{"formula": "amorphous InGaZnO4", "case": "O atom (bonded to 1 In, 1 Ga and 2 Zn; 3.10 Å from the defect) at interstitial H (charge +1; as a hydroxyl; nearest metals Zn at 2.3 Å, Zn at 2.3 Å, Zn at 2.6 Å, Zn at 2.6 Å and In at 2.8 Å)", "xc": "r2SCAN", "remark": "not checked against measurements; a learned potential made the glass; without the cell's charged background, about 0.2 eV higher per unit of positive charge; with the core hole its sign may differ", "O 1s binding energy shift without final-state effects, relative to the O average in the defect-free film [eV]": -0.02, "O 1s binding energy shift in the initial-state approximation, relative to the same atom without the defect [eV]": 0.07}
{"formula": "alpha-quartz SiO2", "sg": "P3221", "case": "Ga on Si's site next to interstitial H, net spin 1 μB at charge -1 and 0 μB at charge -2, in a metastable form at charge -1", "xc": "HISS", "remark": "one charge is never the lowest (negative U); the pair isn't bound at some charges; such values missed their lab check", "reorganization energy in charge state -1, from the optimized geometry of charge state -2 [eV]": 2.75, "reorganization energy in charge state -2, from the optimized geometry of charge state -1 [eV]": 2.65}
{"formula": "monoclinic HfO2", "sg": "P21/c", "case": "interstitial O, charge +1, spin 1/2, about C1 symmetry, nucleus: Hf with 8 O at 2.04 to 2.77 Å, 2.77 Å from the atom with the most spin", "xc": "r2SCAN on HSE06 geometries", "Voronoi spin population of the atom [electrons]": -0.002}
{"formula": "uncovered (0001) face of ruthenium", "case": "surface Ru atom (bonded to 9 Ru, and to C of the adsorbate; 0.1 Å above the adsorbate-free surface's top heavy atom; one of 2 alike) beside intact adsorbed benzotriazole, coverage 0.99 × 10¹⁴ cm⁻²", "xc": "RPBE ΔSCF on r2SCAN+rVV10 geometries", "remark": "its lab check passed, but had no case like this", "ruthenium 3d5/2 electron binding energy below the Fermi level after calibration against a single experimental peak [eV]": 279.60, "XPS chemical shift of Ru 3d5/2 from the substrate component [eV]": -0.40}